First-principles data

When amorphous Si0.55Ta0.39Y0.06O2.165 is calculated with DFT (r2SCAN) (remark: a learned potential made the glass), the formation energy per atom (ΔEf) is -2.979 eV atom⁻¹.